DFT results

Mn1 S6 Ti3 (R-3)
functional: PBEsol+SOC
N(E) within ~0.2 eV of E_F: 0.439 states/eV per atom
largest atomic spin magnetic moment: 2.808 μB
largest single-atom μ_orb (magnitude): 0.016 μB

Sb4Se2S3 (C2/c)
functional: HSE06+D3(BJ)
calculated VBM–CBM gap: 1.04 eV